Calculated properties

isolated Ru adatom on Mo(110) under 3% biaxial tensile strain
functional: r²SCAN+rVV10
remark: not checked against measurements
hopping barrier along the easiest diffusion direction: 0.696 eV